{"compound": "the reaction CH2CCH2* + O* → CH2CCH* + OH* on Mo(321)", "method": "r2SCAN+rVV10//rev-vdW-DF2", "remark": "not checked against measurements", "reaction energy (each species adsorbed separately) [eV]": 0.02}
{"compound": "a-InGaZnO4 at a low density of 5.24 g/cm³", "system": "O atom (bonded to 3 In; 3.71 Å from the defect) at an O vacancy (charge 0; the missing O was bonded to 1 In, 1 Ga and 1 Zn; nearest metals Zn at 1.6 Å, Ga at 1.8 Å, In at 2.5 Å, Zn at 2.6 Å and In at 3.1 Å)", "method": "r2SCAN", "remark": "such values missed their lab check; a learned potential made the glass", "quadrupole coupling C_Q of ¹⁷O [MHz]": 4.62, "field-gradient asymmetry η": 0.57}
{"compound": "amorphous HfO2 surface with an OH density of 6.7 nm⁻²", "system": "reaction SiMe2(nBu)(NMe2) → SiMe2(nBu)* + NMe2* (SiMe2(nBu)(NMe2) = butyl(dimethylamino)dimethylsilane), 1.19 nm² surface unit cell", "method": "optB88-vdW//r2SCAN+rVV10", "remark": "r2SCAN+rVV10 missed its lab check on barriers; a lower path may exist; one patch of a glass that a learned potential made", "transition-state energy (relative to the separated reactants) [eV]": 0.21}
{"compound": "gas-phase dissociation RhCp(CO)(PMe3) → RhCp(CO) + PMe3", "method": "PBE0-D3(BJ)//ωB97X-D3(BJ)", "remark": "not checked against measurements; a ground state's spin is unsure", "bond dissociation energy at 0 K [eV]": 2.64}